Cr2VMoO6 (space group R3, rhombohedral) was studied in r2SCAN+U, where its electron DOS mass m_de equals 14 m₀, its N_C (300 K) equals 1.3e+21 per cm³, its energy separation to the next conduction band of the same spin equals 1.25 eV, its opposite-spin CB edge relative to the overall CB minimum equals 0.42 eV, its hole effective mass m_p* equals 6.3 m₀ and its m_dh* equals 12 m₀. NaLiYb2F8 (space group Cmcm, orthorhombic) was studied in r²SCAN, where its electron DOS mass m_de equals 22 m₀, its N_C (300 K) equals 2.5e+21 per cm³, its energy separation to the next conduction band of the same spin equals 0.00 eV, its m_dh* equals 41 m₀, its valence-band effective DOS at room temperature equals 6.5e+21 per cm³ and its E(VB) − E(VB−1) in the spin channel of the valence-band maximum equals 0.00 eV.